First-principles data

Formula; System; Method; Remark; Result
NH2NH adsorbed on Ru(0001) precovered with 1.9 (MeCp) per nm²; 1.59 nm² cell; optB88-vdW//rev-vdW-DF2; the same calculation in rev-vdW-DF2 missed its lab check on clean surfaces; formation energy (against NH3(g) and H2(g)) 0.47 eV
interstitial hydrogen near the Al2O3/Si(001) heterointerface; 1.0 Å into the amorphous Al2O3 from interface 2, the lower (001) face of Si against Al2O3, bonded to 1 O at charge +1, bonded to 1 Si at charge -1, Fermi level at the VBM of Si, against H2 molecules; HSE; "one site in one model; its rebonding leaves an atom further out short of a bond; not checked against measurements"; formation energy (charge 0) 1.59 eV
V_As near the Al2O3/As-terminated In0.5Ga0.5As(001) interface; 9.7 Å into the In0.5Ga0.5As from interface 1, the upper As-terminated (001) face of In0.5Ga0.5As against Al2O3, at a site bonded to 2 Ga + 2 In, Fermi level at the VBM of In0.5Ga0.5As, against grey As; HISS; "one site in one model; not checked against measurements"; "formation energy (charge +3) 2.60 eV; formation energy (charge +2) 2.74 eV; formation energy (charge +1) 2.32 eV; formation energy (charge 0) 3.30 eV; formation energy (charge -2) 5.63 eV"
oxygen vacancy in 1:1:1 amorphous In-Sn-Zn oxide (In:Sn:Zn cation ratio); averaged over sites, E_F = CBM, ½O2 reference; r²SCAN; "a learned potential made the glass; not checked against measurements"; formation energy (charge +2) 2.31 eV
CH2 on N(CH3)2-precovered Mo(110) (4.5 N(CH3)2/nm²); slab area 1.12 × 10⁻¹⁴ cm² per cell; r²SCAN+rVV10//rev-vdW-DF2; "the same calculation in rev-vdW-DF2 missed its lab check on clean surfaces; the layer rearranges into a higher form than its reference, and a lower one may exist"; "formation energy (against CH4(g) and H2(g)) 0.51 eV; change in adsorption energy from the clean surface (positive if weaker) 0.32 eV"
near-interface V_N, Si3N4 on the polar faces of GaN; 3.7 Å into amorphous Si3N4 from interface 2 (N face, (000-1), of GaN), site bonded to 3 Si, E_F at the GaN VBM, relative to N2 molecules; HISS; "one site in one model; not checked against measurements"; formation energy (charge +1) 0.14 eV
CC(O)CHC(O)O_ads on rhodium (100); -; r²SCAN+rVV10//rev-vdW-DF2; the same calculation in rev-vdW-DF2 missed its lab check; formation energy (against CH4(g), H2O(g) and H2(g)) 5.56 eV
interstitial Cl in amorphous InGaZnO4 of low density (5.24 g/cm³); at a site where it rests at charge -1 as a chloride ion, with Cl bonded to In at 2.60 Å, Fermi level at the conduction band minimum, against ½Cl2; HISS; "a learned potential made the glass; not checked against measurements; one site in one model"; formation energy (charge -1) -1.69 eV
AlHF on Al/Ru-terminated RuAl(110); -; rev-vdW-DF2; this method missed its lab check; formation energy (against Al(s) and HF(g)) -3.52 eV
Al(MeCp)Cl adsorbed on Al-terminated D023-ZrAl3(110); -; RPBE//rev-vdW-DF2; the same calculation in rev-vdW-DF2 missed its lab check; formation energy (against Al(s), CH4(g), HCl(g) and H2(g)) 5.47 eV
Ru(CO) adsorbed on Ru/Si-terminated CsCl-type RuSi(110) precovered with 8.2 SiCl per nm²; slab area 0.97 × 10⁻¹⁴ cm² per cell; optB88-vdW//rev-vdW-DF2; "the same calculation in rev-vdW-DF2 missed its lab check on clean surfaces; the layer rearranges into a higher form than its reference, and a lower one may exist; the layer has a lower arrangement that the search missed; the search may have missed a lower arrangement of the layer; the layer is metastable"; "formation energy (against Ru(s), CH4(g), H2O(g) and H2(g)) -0.68 eV; change in adsorption energy from the clean surface (positive if weaker) -3.10 eV"
Rh(Me-amd) adsorbed on Si-terminated MnP-type RhSi(011) (axes b < a < c) precovered with 15.2 Si per nm²; 1.58 nm² cell, Me-amd: N,N'-dimethylacetamidinate; rev-vdW-DF2; this method missed its lab check on clean surfaces; "formation energy (against Rh(s), CH4(g), NH3(g) and H2(g)) 1.88 eV; change in adsorption energy from the clean surface (positive if weaker) -1.13 eV"
CN adsorbed on the mixed aluminum/cobalt-terminated (110) face of CoAl already covered with 6.6 AlCl species per square nanometer; slab area 0.91 × 10⁻¹⁴ cm² per cell; rev-vdW-DF2; "this method missed its lab check on clean surfaces; an adsorbed state may be short-lived"; "formation energy (against CH4(g), NH3(g) and H2(g)) 1.88 eV; change in adsorption energy from the clean surface (positive if weaker) 0.25 eV"
SiH3SiHSiH3 on amidinate-precovered (1.3 iPr-amd nm⁻²) Si-terminated CoSi2(111); 1.49 nm² cell, iPr-amd: N,N'-diisopropylacetamidinate; optB88-vdW//rev-vdW-DF2; "the same calculation in rev-vdW-DF2 missed its lab check on clean surfaces; an adsorbed state may be short-lived"; formation energy (against SiH4(g) and H2(g)) -0.75 eV
SiCl3 adsorbed on Si-terminated Mo3Si(110) precovered with 8.9 O per nm²; 1.35 nm² cell; rev-vdW-DF2; "this method missed its lab check on clean surfaces; the layer has a lower arrangement that the search missed"; formation energy (against HCl(g), SiH4(g) and H2(g)) -2.83 eV
V_Si near the SiO2/4H-SiC(1-100) interface; 1.0 Å into the 4H-SiC from interface 1, at a site bonded to 3 C + 1 O, Fermi level at the VBM of 4H-SiC, against Si; r²SCAN; "one site in one model; the defect moves or rebonds away from this site; includes a wider rearrangement of the stack; not converged with the cell's size; not checked against measurements"; formation energy (charge +3) 3.98 eV